Calculated properties

[r²SCAN ΔSCF] amorphous In-Zn oxide (In:Zn = 5:1), Zn atom (neighbours O at 1.96 and 1.97 Å; H at 1.64 Å; nearest metal Zn at 2.73 Å; 1.47 Å from the defect) at an O vacancy with one H 2.3 Å away (charge -1; as H on metal; the missing O was bonded to 1 In and 2 Zn; the metals nearest to the vacant site are Zn at 1.5 Å, Zn at 1.6 Å, In at 1.8 Å, In at 3.0 Å and In at 3.7 Å) (remark: not checked against measurements; a learned potential made the glass; it may ionize in a larger cell; metals trap two of the electrons, and in HSE06 such forms are almost never as stable as charge +1; without the cell's charged background, about 0.2 eV higher per unit of positive charge): Zn 2p BE shift vs. mean Zn BE of the defect-free film = 0.08 eV
[HSE06 on r²SCAN+rVV10 geometries] PtSSe/SnS₂ heterobilayer (top/bottom) in AbC/AcB stacking, upper layer Se-Pt-S bottom to top, registry given bottom first, anions in caps, strained to a shared lattice constant a (remark: not checked against measurements): theoretical energy band gap = 1.29 eV
[LAK with a full core hole on r²SCAN geometries] amorphous InZnO_x (In/Zn = 1/2), O atom (neighbours Zn at 1.93 Å (which has 4 O), Zn at 1.98 Å (4 O), Zn at 2.05 Å (4 O), In at 2.23 Å (6 O)), quenched, defect-free, sample ID 4, 1 eV broadening applied, energy calibrant: measured ZnO peak (remark: such values missed their lab check; a learned potential made the glass): O K-edge XANES onset energy at σ = 0.25 Mb = 531.96 eV, E_centroid (O K-edge XAS, 528–548 eV) = 538.41 eV, energy position of peak 1 of 2 in the O K-edge X-ray absorption near-edge structure = 534.9 eV, O K-edge XAS peak position (peak 2 of 2) = 545.3 eV
[ωB97X-D3(BJ)] the gas-phase protolysis VOCl3 + (CH3)2NNH2 → VO(CH3N(CH3)NH)Cl2 + HCl: r(V–Cl) of the reacting bond in the first reactant = 2.12 Å, MBO of the reacting V–Cl bond in reactant 1 = 1.12, Hirshfeld atomic charge on vanadium in reactant 1 = 0.45 e, d(H–N) of the reacting bond in the second reactant = 1.01 Å, H–N Mayer bond order in the second reactant (reacting bond) = 0.99
[ωB97X-D3(BJ)] pre-reaction complex of the gas-phase protolysis WO(OH)₃F + H₂O → WO(OH)₄ + HF, multiplicity: singlet: ΔS with respect to the free reactants at 298 K and 1 bar = -138.1 J/(mol K), sum of Hirshfeld charges on the atoms of the first reactant = -0.18 e
[rev-vdW-DF2] H–Ge(111) (one Ge–H bond per surface Ge), band of the rock of CH3 bonded to N (the 2nd highest in wavenumber of 3 such; 3 modes per cell) at the reacting site after the step Ge-H* + Hf(NMe2)4 → Ge-Hf(NMe2)3* + HNMe2, cell area 1.2 nm² (remark: not checked against measurements; the product may have lower forms): per-cell infrared absorption intensity for light polarized normal to the surface = 5.9 km/mol
[rev-vdW-DF2] CH₃CH(CH₃)OH(ads) on Mo(110) with an initial EtCp coverage of 2.3 per nm², surface cell area 1.75 nm² (remark: this method missed its lab check on clean surfaces): adsorption energy ΔE_ads (exothermic negative) = -0.62 eV
[HSE06 on r²SCAN+rVV10 geometries] La/Ta co-substituted Pca2₁ HfO₂ (La on 6.25% of cation sites, Ta on 6.25% of cation sites), (001) layer, +2% biaxial strain, one quasi-random Hf₂₈La₂Ta₂O₆₄ structure, lowest polarization-inversion path found with no constraint on the path, 32 formula units: theoretical energy band gap (at the transition state) = 5.43 eV
[transition-state theory on HSE06-D3(BJ)//r²SCAN+rVV10] hydroxylated low-cristobalite SiO₂(101) with 4.9 non-geminal silanols per nm², etch step (*O)3SiF + HF(g) + HF(g) → (*O)2SiF2 + *OH + HF(g) (HF breaking the Si-O back bond, with a second HF as the proton's relay), 1.63 nm² surface cell (remark: r2SCAN+rVV10 missed its lab check on barriers): log10 of the rate constant (s⁻¹) from the adsorbed state at 25 °C = -13.4, log10 of the rate constant (s⁻¹) from the adsorbed state at 250 °C = -2.5, log10 of the rate constant (s⁻¹) from the adsorbed state at 600 °C = 3.2
[rev-vdW-DF2] HCHO* → CH₂* + O* on Ru(0001) with 2.9 trimethylenemethane units per nm² preadsorbed, 1.02 nm² cell, tmm: trimethylenemethane (remark: not checked against measurements): energy change of the surface reaction, each species adsorbed on its own = -0.91 eV
[RPBE//rev-vdW-DF2] CH₃N(CH₂)CH₃* → CH₃N(CH₂)CH₂* + H* on θ-CuAl₂(101) (Al/Cu-terminated): energy barrier for the surface reaction from the adsorbed initial state = 0.97 eV
[optB88-vdW//rev-vdW-DF2] Ru(CH3C(CH)C(CH2)CH3) adsorbed on Ru/Si-terminated CsCl-type RuSi(110) precovered with 14.4 Si per nm², 0.97 nm² cell (remark: the same calculation in rev-vdW-DF2 missed its lab check on clean surfaces; the surface itself rearranges; an adsorbed state may be short-lived): formation energy w.r.t. Ru(s) + CH₄(g) + H₂(g) = 4.47 eV
[PBEsol on rescaled r²SCAN geometries] triniobium aluminide in Pm3̄n, cubic, freestanding 1.24 nm thick membrane with (100) surface orientation, made, 9 atomic planes, top and bottom surfaces both Al/Nb-terminated, 300 K, in-plane transport along the more conductive <100> direction (remark: not checked against measurements; functionals differ widely on its moments): ballistic conductance per unit width at E − EF = -0.2 eV = 8.35 G₀/nm, ballistic conductance per unit width at E − EF = -0.1 eV = 9.00 G₀/nm, ballistic conductance per unit width at E − EF = +0.1 eV = 8.75 G₀/nm, ballistic conductance per unit width at E − EF = +0.2 eV = 9.31 G₀/nm
[HSE06 at r²SCAN's lattice] zinc-blende SiGe in F-43m, Sn on Ge's site next to interstitial F, an ordered alloy, charge +1, C1 but nearly Cs symmetry (remark: the defect has a further local mode, which wasn't calculated): F–Si bond length at the defect (64-site supercell, single k-point) = 1.671 Å
[binary-encounter-Bethe (BEB) theory on G0W0 levels//ωB97X-D3(BJ)] gaseous CF3CH=CF2, name: 1,1,3,3,3-pentafluoropropene (remark: this method missed its lab check): maximum total electron-impact ionization cross section = 10.7 Å²
[ωB97M-V/SMD//B3LYP-D4] GeH(SiH₃)(OH)-SiH₃ cluster model of SiGe at the second transition state of germanium–silicon bond scission by NH₂O⁻ in aqueous medium, 3 further explicit waters, etchant at 1 mol/L, direct path with no adduct; at this point: H transfer: intrinsic atomic orbital partial charge on the central germanium atom = 0.97 e, IAO atomic charge on the departing Si atom = -0.02 e
[HSE06 on r²SCAN geometries] amorphous Ga-Zn oxide (Ga:Zn = 1:5), O atom (bonded to 1 Ga and 2 Zn; 1.84 Å from the defect) at interstitial H (charge -1; as a hydroxyl; nearest metals Zn at 2.4 Å, Zn at 2.5 Å, Zn at 2.5 Å, Zn at 2.6 Å and Ga at 2.8 Å) (remark: such values missed their lab check; a learned potential made the glass; metals trap two of the electrons, and in HSE06 such forms are almost never as stable as charge +1; includes a lasting rearrangement of the glass): C_Q (e²qQ/h) of ¹⁷O = 5.05 MHz
[rev-vdW-DF2] TiN(100) surface with one Ti atom 0.2 Å below it replaced by H, side-of-vacancy site for H, vacancy formation energy included (remark: this method missed its lab check on pure metals): ΔE_sub for H replacing Ti, gas-phase ½ H₂ and solid Ti references = 3.57 eV
[r2SCAN] zinc oxide in P6₃mc, hexagonal, Na_Zn at a perfect a-type screw dislocation in the basal plane, Burgers vector 1/3⟨11-20⟩, line along ⟨11-20⟩, core structure: shuffle set, in the middle of a six-membered ring, one defect per 12.9 Å of line (remark: this method missed its lab check in Si): defect–dislocation binding energy at EF = EV + 0.01 eV, positive for attraction = 0.59 eV, defect–dislocation binding energy at EF = EV + 1.19 eV, positive for attraction = 0.59 eV
[G0W0@ωB97X-D3(BJ)//ωB97X-D3(BJ)] gaseous Ni(CO)2(N2), name: dicarbonyl(dinitrogen)nickel (remark: not checked against measurements): electron binding energy of occupied level 1, numbered downward from the highest with degenerate levels taken together = 7.9 eV, electron binding energy of occupied level 2, numbered downward from the highest with degenerate levels taken together = 8.0 eV, electron binding energy of occupied level 3, numbered downward from the highest with degenerate levels taken together = 8.2 eV, electron binding energy of occupied level 4, numbered downward from the highest with degenerate levels taken together = 8.3 eV, electron binding energy of occupied level 5, numbered downward from the highest with degenerate levels taken together = 8.5 eV, electron binding energy of occupied level 6, numbered downward from the highest with degenerate levels taken together = 14.8 eV
[PBEsol + Landauer transport] substitutional Mn on the Ni site at the Σ7(321)[1̄11] symmetric tilt grain boundary in CsCl-type NiAl, solute concentration per unit boundary area: 3.26 nm⁻² (remark: the same calculation in r2SCAN missed its lab check on pure metals' clean boundaries; the functionals differ widely on the added resistance; what a magnetic solute adds depends strongly on the functional; may not be converged): spin-up specific resistance = 1.32 fΩ m², specific resistance of the spin-down channel = 2.02 fΩ m²
[PBEsol] W in Im-3m, randomly placed Sn atoms on W sites, 3.0 per 100 lattice sites: typical nearest-neighbor distance d(Sn–Sn) = 5.35 Å, typical nearest-neighbor distance from Sn to W = 2.78 Å, typical nearest-neighbor distance d(W–W) = 2.71 Å
[r2SCAN] Si on Ga's site with added H near the interface of Si3N4 on the polar faces of Al0.25Ga0.75N, 3.2 Å into the Al0.25Ga0.75N from interface 1, the metal face, (0001), of Al0.25Ga0.75N against Si3N4 (remark: one site in one model; the passivant doesn't stay bonded at the defect; not checked against measurements): energy gain upon attaching an isolated hydrogen atom with the electron chemical potential at the VBM of Al₀.₂₅Ga₀.₇₅N = 2.90 eV, binding energy relative to an isolated H atom with the Fermi level at midgap of Al₀.₂₅Ga₀.₇₅N (positive = bound) = 1.45 eV
[HSE06 on r²SCAN geometries] amorphous In-Ga-Zn oxide (In:Ga:Zn = 2:3:1), O atom (bonded to 1 In, 1 Ga and 1 Zn; 3.05 Å from the defect) at an O vacancy holding one H (charge -1; as H on metal; the missing O was bonded to 1 In, 2 Ga and 1 Zn; nearest metals In at 1.6 Å, Ga at 2.0 Å, Ga at 2.1 Å, Zn at 2.7 Å and Ga at 3.5 Å) (remark: such values missed their lab check; a learned potential made the glass; it may ionize in a larger cell; metals trap two of the electrons, and in HSE06 such forms are almost never as stable as charge +1): C_Q (e²qQ/h) of ¹⁷O = 4.77 MHz
[LDA] Pca2_1 Hf₀.₅Zr₀.₅O₂:(Al,Ti) with 6.25% Al and 3.12% Ti on the cation sublattice and 1.56% charge-compensating V_O on the O sublattice, cell relaxed to zero stress, single Zr₁₅Hf₁₄Al₂TiO₆₃ SQS, lowest-energy polarization inversion path found with no imposed uniformity, 32 f.u. (remark: not checked against measurements): polarisation switching barrier = 26.2 meV per formula unit
[r²SCAN+rVV10 with HSE06 band edges] BiSbTe₃ in P2/m, monoclinic, substitutional Ga impurity at the Sb site (GaSb), ordered alloy, under the most favorable growth conditions for the defect, Δμ_Ga = -0.88 eV and Δμ_Sb = -0.26 eV relative to the elemental phases (remark: an unsure finite-size correction; a lower state may be missing; not checked against measurements): charge-state -1 formation energy (EF at the VB maximum) = 1.03 eV, charge-state -2 formation energy (EF at the VB maximum) = 1.41 eV
[HSE06] 4H-silicon carbide, substitutional vanadium impurity at the Si site next to the C vacancy, on the hexagonal C and hexagonal Si sites, net moment 1 μB at charge 0 and 0 μB at charge -1 (remark: the spin is unsure): configuration coordinate displacement ΔQ for the 0/-1 transition = 1.62 amu^½ Å, maximum atomic displacement between charge states 0 and -1 = 0.13 Å
[optB88-vdW on rev-vdW-DF2 geometries] bare Rh(111), ordered monolayer of the phosphonic acid C10H6F17O3P (R-PO(OH)2 → RPO3H* + ½ H2, R = 1H,1H,2H,2H-perfluorodecyl), 3.22 molecules per nm², 2 per cell (remark: not checked against measurements; noisy by about 0.05 eV): bare-substrate work function = 5.47 eV
[rev-vdW-DF2] HCl adsorbed on Si-terminated PtSi(011) (axes b < a < c) precovered with 10.1 F per nm², 1.58 nm² cell (remark: this method missed its lab check on clean surfaces; the surface itself rearranges; the layer rearranges into a lower form than its reference; an adsorbed state may be short-lived; the layer has a lower arrangement that the search missed; may include a further rebuilding of the surface): adsorption energy ΔE_ads (exothermic negative) = -0.13 eV, shift in adsorption energy vs. the clean surface (positive if weaker) = 0.11 eV
[LAK with a full core hole on r²SCAN geometries] amorphous GaZnO_x (Ga/Zn = 5/1), O atom (neighbours Ga at 1.91 Å (which has 5 O), Zn at 1.92 Å (5 O), Ga at 2.07 Å (5 O), Zn at 2.13 Å (5 O); 3.68 Å from the defect) at an O vacancy (charge 0; the missing O was bonded to 3 Ga; nearest metals Ga at 1.6 Å, Ga at 1.7 Å, Ga at 2.1 Å, Zn at 2.8 Å and Ga at 3.0 Å), broadened by 1 eV, energy scale aligned to the experimental peak of ZnO (remark: not checked against measurements; a learned potential made the glass): oxygen K-edge photoabsorption cross section at peak 1 of 4 = 0.63 Mb, oxygen K-edge photoabsorption cross section at peak 2 of 4 = 0.62 Mb, maximum cross-section of the 3rd of 4 peaks in the O K-edge absorption spectrum = 0.88 Mb, O K-edge XAS peak cross-section (peak 4 of 4) = 0.95 Mb
[r²SCAN+rVV10 with HSE06 band edges] Mg₃CdTe₄ in P4̄3m, cubic, substitutional Nb impurity at the Mg site (NbMg), ordered alloy: E_ZPL (hole capture, initial charge 0) = 1.97 eV, relaxation energy for hole capture in charge state 0 = 0.32 eV, mean phonon energy Eph for capture of a hole by the 0 charge state = 19 meV, S (Huang–Rhys, lower bound) for h⁺ capture at q = 0 = 17.1, classical barrier ΔEb for non-radiative hole capture in the 0 charge state = 2.12 eV, PL FWHM (300 K, hole capture, initial charge 0) = 0.31 eV
[r2SCAN] N_O in amorphous In-Ga oxide (In:Ga = 1:5), at an O site with original Ga–O bond lengths of 1.84, 1.85 and 2.14 Å (remark: a learned potential made the glass; not checked against measurements, and a related check on crystals missed; one site in one model): ε(1+/1−) − Ev = 1.46 eV